Computed values

## MgSiO3 (Imm2), started as Imm2
SevenNet-0 (machine-learned potential) results
shear modulus (Hill average): 84.03 GPa
Young's modulus (Hill average): 214.4 GPa
Poisson's ratio (Hill average): 0.276
longitudinal speed of sound in a polycrystal: 8.455 km/s
transverse speed of sound in a polycrystal: 4.703 km/s
elastic Debye temperature: 756.0 K
measured: MgSiO3 (orthorhombic): Poisson's ratio 0.216 (single crystal, 298 K, Hill average from single-crystal elastic constants, Brillouin scattering), longitudinal speed of sound 8.078 km/s (single crystal, 298 K, Hill average from single-crystal elastic constants, Brillouin scattering); MgSiO3 (perovskite, Pnma): shear modulus 177 GPa (298 K, Brillouin scattering), transverse speed of sound 6.69 km/s (298 K); MgSiO3 (phase not stated): Young's modulus 90 GPa (ceramic), Debye temperature 710 K

## CdZn2Te3 (Cm), ordering with Cm symmetry, 44% of pairs unlike
Stillinger-Weber (force field) results
shear modulus (Hill average): 21.72 GPa
Young's modulus (Hill average): 57.24 GPa
Poisson's ratio (Hill average): 0.318
longitudinal speed of sound in a polycrystal: 3.760 km/s
transverse speed of sound in a polycrystal: 1.943 km/s
elastic Debye temperature: 208.2 K